DFT results

Compound & Symmetry & expt. & Theory & Result \\
\hline
CrFeRuSi & F$\bar{4}$3m & - & r2SCAN + SOC & m$_{orb}$(Cr) for M ∥ [1 $\bar{1}$ 1] -0.012 μB; m$_{orb}$(Fe) for M ∥ [1 $\bar{1}$ 1] 0.013 μB; m$_{orb}$(Ru) for M ∥ [1 $\bar{1}$ 1] 0.002 μB; m$_{orb}$(Cr) for M ∥ [110] -0.013 μB; m$_{orb}$(Fe) for M ∥ [110] 0.003 μB; m$_{orb}$(Ru) for M ∥ [110] 0.002 μB \\
MgNiF$_{6}$ & R$\bar{3}$ & - & r2SCAN+U & V$_{zz}$ at the Mg nucleus -0.155 ×10²¹ V/m²; η$_{Q}$(Mg) 0.00; magnitude of e²qQ/h at the Mg site 0.748 MHz; highest nuclear quadrupole resonance frequency of magnesium 0.224 MHz; V$_{zz}$ at the Ni nucleus 0.26 ×10²¹ V/m²; η$_{Q}$(Ni) 0.00 \\
Rb3TiF7 & P4/mbm & - & r²SCAN & splitting of the top two valence bands 0.00 eV \\
DyAs & Fm$\bar{3}$m & - & r²SCAN & C$_{11}$ 200 GPa; C$_{12}$ 25.9 GPa; C$_{44}$ 46.0 GPa \\
KPa(AsO$_{4}$)$_{2}$ & P$\bar{3}$m1 & - & HSE06 & calculated energy gap 4.5 eV \\
C$_{5}$H$_{8}$Cu$_{2}$N$_{4}$ & Pna2$_{1}$ & - & r2SCAN+rVV10 shifted to the HSE06 gap & real part of the refractive index for E ∥ a at 589 nm 1.89; real part of the refractive index for E ∥ b at 589 nm 1.81; index of refraction along c at a wavelength of 589 nm 1.90 \\
RbAl(SeO$_{3}$)(SeO$_{4}$) & R$\bar{3}$m & - & r²SCAN & E$_{hull}$ 10 meV/atom; cohesive energy of the solid 4.25 eV per atom; crystallographic density D$_{x}$ 3.80 g/cm^3 \\
barium monoferrite (BaFe$_{2}$S$_{4}$) & I4/m & - & r²SCAN & CBM effective mass 3.00 m₀ \\
Ba$_{3}$Mg$_{4}$Ga$_{4}$ & Immm & - & r²SCAN & V/N 30 Å^3/atom \\
KHF2 & R-3m & KHF2 (I4/mcm): refractive index 1.352 (at 589 nm, middle principal value) & r2SCAN shifted to the HSE06 gap & static refractive index n(0) 1.30; high-frequency relative permittivity 1.69; 589 nm refractive index 1.30; optical anisotropy Δn in the long-wavelength limit 0.044; birefringence Δn at 589 nm 0.044; Abbe number V$_{d}$ 120 \\
NiAuSb4 & P21/c & - & r²SCAN & C$_{11}$ 174 GPa; C$_{12}$ 47.5 GPa; C$_{13}$ 46.6 GPa; C$_{22}$ 172 GPa; C$_{23}$ 46.3 GPa; C$_{33}$ 171 GPa \\
Na2Zn3Cl8 & R-3m & - & HSE06 & calculated energy gap 5.5 eV \\
Sr$_{3}$Si$_{2}$P$_{4}$ & C2/c & - & r2SCAN+rVV10 & splitting of the top two valence bands 0.15 eV \\
LaRuGeF & P4/nmm & - & r²SCAN & magnitude of e²qQ/h at the Ru site 88.9 MHz; highest nuclear quadrupole resonance frequency of ruthenium 26.7 MHz; V$_{zz}$ at the Ge nucleus 1.21 ×10²¹ V/m²; η$_{Q}$(Ge) 0.00; magnitude of e²qQ/h at the Ge site 5.75 MHz; highest nuclear quadrupole resonance frequency of germanium 0.958 MHz \\
InGa$_{6}$ & P4/nbm & - & r²SCAN & real permittivity ε′ at 633 nm -49; imaginary part of the dielectric function at 633 nm 35 \\
Y$_{5}$HfP$_{6}$ & C2/m & - & r²SCAN & V$_{zz}$ at the Hf nucleus 0.30 ×10²¹ V/m²; η$_{Q}$(Hf) 0.33; magnitude of e²qQ/h at the Hf site 24.5 MHz; highest nuclear quadrupole resonance frequency of hafnium 5.19 MHz \\